DFT results

Task: estimate the r2SCAN molecular dynamics result for the recoil ejection of F from the surface of (110) surface of tungsten, initially bare, with 10.6 fluorine atoms added per square nanometer (one trajectory with 5.636 eV imparted along the outward normal to the topmost atom, F, held to the surface by 2 F-W bonds, 0.85 nm² surface cell at 0 K).
Answer: F height change z(7.4 fs) − z(0) 0.54 angstrom, F height change z(16.26 fs) − z(0) 1.06 angstrom, F height change z(25.55 fs) − z(0) 1.50 angstrom, F height change z(39.61 fs) − z(0) 2.03 angstrom and F height change z(56.31 fs) − z(0) 2.57 angstrom